{"compound": "Fr2NaSbF6", "space_group": "Fm-3m", "method": "r2SCAN shifted to the HSE06 gap+SOC", "absorption threshold for vertical transitions at α = 10 μm⁻¹ [eV]": 5.51, "coefficient of direct absorption for 589 nm light [per μm]": 0.00, "ideal solar cell efficiency for a 0.5 μm thick absorber with direct absorption only [%]": 0.0}